Calculations on PtPdAlZn (Fmmm) with GGA-PBEsol (remark: doubtful: the cell and its end members may not have kept one structure) yield an enthalpy of mixing ΔH$_{mix}$ from the Pmmm end members PtPdZn$_{2}$ and PtPdAl$_{2}$ of -13.97 meV atom⁻¹.